Calculated properties

r2SCAN with HSE06 band edges run on Si2ON2 (Cmc21), W on Si's site finished: ε(3-/2-) − Ev = 5.98 eV, Ec − ε(3-/2-) = 0.62 eV
r2SCAN with HSE06 band edges run on cubic Y2O3 (Ia-3, #206), interstitial C finished: ε(+/2+) − Ev = 3.00 eV, Ec − ε(+/2+) = 2.65 eV, ε(0/+) − Ev = 3.55 eV, Ec − ε(0/+) = 2.10 eV, ε(-/0) − Ev = 3.72 eV, Ec − ε(-/0) = 1.93 eV